Calculated properties

According to r²SCAN, the Ti4VRh3(001) surface (space group I4/mmm) (top layer a half layer of Rh, then 2 Ti) has an average surface stress (fxx + fyy)/2 (positive in tension) of 2.2 N/m.